First-principles data

| Crystal | Symmetry | Case | Functional | Result |
|---|---|---|---|---|
| CdZn₂HgTe₄ | I4̄, #82 | - | SevenNet-l3i5 (machine-learned potential) | enthalpy of formation -0.40 eV/atom |
| TaNb₃C₂(100) slab | Pmn2₁, #31 | 9.2-Å-thick slab | PBEsol | surface energy γ 3.47 J m⁻² |